A neutral vacant Sn site in tin zinc selenide (SnZnSe₂) (P6₃mc) (32 atoms per supercell) was studied in r2SCAN+D3(BJ), where its mean outward shift of the defect site's first shell of neighbours equals -0.103 Å and its largest shift of a host atom equals 0.217 Å.
Within r²SCAN, a neutral Ta vacancy in Hf3TaRu4 (P4/mmm) (32-atom cell) is found to have a mean outward shift of the defect site's first shell of neighbours of 0.025 Å and a largest shift of a host atom of 0.139 Å.